1. HgAsP (space group R3m): HSE06 hybrid DFT (remark: doubtful) calculated energy gap 0.36 eV
2. RuBiAs (space group P21/c): r2SCAN meta-GGA unit-cell edge length a 6.483 Å, cell length b 6.458 Å, c 6.552 Å, crystal density 10.03 g/cm³, ⟨d_NN⟩ 2.515 Å, interaxial angle β in the conventional cell 111.7 deg
3. chalcopyrite CdSnSb2: WC V/N 34.0 Å³ per atom
4. ErAgTe2 (space group P-421m): MVS maximum local spin moment 3.581 Bohr magnetons
5. V3Al (space group Pm-3n), aluminum-site rhenium (Re_Al), 1 in 8: r2SCAN meta-GGA near-Fermi-level density of states (DOS, window half-width ≈ 0.4 eV) 1.272 states/eV per atom
6. Ta2WTiC4 (space group I-4m2): DFT (PBEsol) V/N 10.5 Å³ per atom
7. SrMoW5S8 (space group P1): r2SCAN meta-GGA (remark: doubtful: the cells may differ in a second way, such as a distortion that only some of them made, so their differences needn't come from the stated change) ⟨d_NN⟩ 2.451 Å, unit-cell edge length a 6.563 Å, cell length b 6.635 Å, c 6.679 Å, mean separation ⟨d⟩ between molybdenum and its 9 closest neighbors 2.590 Å, mean separation ⟨d⟩ between tungsten and its 9 closest neighbors 2.576 Å
8. NaCl-type BaPo, (110) facet, 10.0 Å film: r²SCAN+D4+SOC ionization energy 3.68 eV
9. Sn2Ge6Se6TeS (space group Imm2): HSE06 hybrid DFT crystal density 5.588 g/cm³, ⟨d_NN⟩ 2.626 Å, unit-cell edge length a 8.134 Å, cell length b 8.161 Å, c 11.70 Å, mean separation ⟨d⟩ between tellurium and its 6 closest neighbors 2.974 Å
10. Sb2STe2, 2D sheet: HSE06 hybrid DFT unit-cell edge length a 4.132 Å, cell length b 7.512 Å, vertical distance between the top and bottom atoms 7.620 Å
11. SrTcO3, thin (110)-oriented layer, about 10 Å thick (on the ordered crystal's own axes): r2SCAN meta-GGA calculated minimum direct band gap 0.922 eV
12. TaNb2W5 (space group I4/mmm), tantalum-site molybdenum (Mo_Ta), 1 in 4: r²SCAN+SOC near-Fermi-level density of states (DOS, window half-width ≈ 0.4 eV) 0.469 states/eV per atom
13. TiCo2Sn (space group P4/mmm), (110) facet, 6.5 Å film: r2SCAN meta-GGA (remark: doubtful) work function Φ 4.46 eV
14. Pt5SnP (space group P4/mmm), neutral missing platinum atom (v_Pt) (11-fold site), 28-atom cell, from the pure elements: rev-vdW-DF2 (remark: doubtful: it includes the strain energy of another functional's geometry) ΔE_f 0.35 eV
15. Nb3Ni2 (space group I4/mmm): r2SCAN meta-GGA near-Fermi-level density of states (DOS, window half-width ≈ 0.4 eV) 0.926 states/eV per atom
16. Sr2ZnPBi (space group Cmc21), phosphorus-site tellurium (Te_P), 25% Te: HSE06 hybrid DFT calculated widest gap in the density of states around E_F 0.346 eV, calculated energy gap between occupied and unoccupied states 0.000 eV
17. ordered ZnS0.75Te0.25 (space group P-4m2), neutral zinc-on-tellurium antisite (Zn_Te), 32-atom cell, from the pure elements: DFT-LDA (remark: doubtful: it includes the strain energy of another functional's geometry) ΔE_f 2.71 eV
18. MgO2 (space group Pa-3), magnesium-site iridium (Ir_Mg), 1 in 8: r2SCAN meta-GGA unit-cell edge length a 4.852 Å, average nearest-neighbor distance at the 6-coordinate dopant site 2.016 Å, change in cell volume per atom 1.653 %
19. CsAuZnTe2 (space group C2/m), zinc-site copper (Cu_Zn), 1 in 6: r2SCAN meta-GGA substitutional energy 1.43 eV
20. Ba2MgP2 (space group Cmc21), neutral missing phosphorus atom (v_P) (8-fold site), 30-atom cell, from the pure elements: r²SCAN+D3(BJ)-ATM ΔE_f 3.85 eV
21. CaV2O5 (space group P21/m): HSE06 hybrid DFT (remark: doubtful) calculated widest gap in the density of states around E_F 3.330 eV
22. Cr8Co (space group C2/m): BEEF-vdW near-Fermi-level density of states (DOS, window half-width ≈ 0.4 eV) 1.028 states/eV per atom, spin polarisation in the vicinity of the Fermi level 9.56 %, maximum local spin moment 1.368 Bohr magnetons
23. VSe (space group Cmcm), vanadium-site hafnium (Hf_V), 1 in 16: DFT (PBEsol) (remark: doubtful: the moment doesn't fit the electron count, so bands are partly filled on this k-mesh) total magnetic moment per cell 1.163 Bohr magnetons, maximum local spin moment 2.085 Bohr magnetons
24. AgBC4P4 (space group P-43m): DFT (PBEsol) enthalpy of formation 1.09 eV atom⁻¹
25. La4HfAs5 (space group I4), arsenic-site zinc (Zn_As) (next to 2 Hf and 4 La), 1 in 15: HSE06 hybrid DFT substitutional energy 3.24 eV
26. TaNi2Al2Ge (space group I4/mmm): DFT (PBEsol) B_0 173 GPa
27. Ti2AlN MAX phase, aluminum-site cobalt (Co_Al), 1 in 8: r2SCAN meta-GGA substitutional energy 1.60 eV
28. Sb2Se2Te (space group R3m), Au substituting for Sb (next to 6 Se), 1 in 14: HSE06 hybrid DFT calculated widest gap in the density of states around E_F 0.622 eV, calculated energy gap between occupied and unoccupied states 0.000 eV
29. Ba2YO3F (space group P4/nmm), (100) facet, 6.5 Å film: r²SCAN+D3(BJ) calculated energy gap 2.74 eV
30. ε-FeSi (space group P213), iron-site silver (Ag_Fe), 1 in 32: r²SCAN+rVV10 (remark: doubtful: the moment doesn't fit the electron count, so bands are partly filled on this k-mesh) total magnetic moment per cell 30.82 Bohr magnetons, maximum local spin moment 1.772 Bohr magnetons
31. CuAlSe2 (space group R3m), (11-20) facet, 9.9 Å film: r²SCAN+rVV10 ionization energy 5.08 eV
32. MgTi3O6, thin (11-20)-oriented layer, about 8 Å thick (on the ordered crystal's own axes), with C for the outermost O: HISS calculated minimum direct band gap 1.208 eV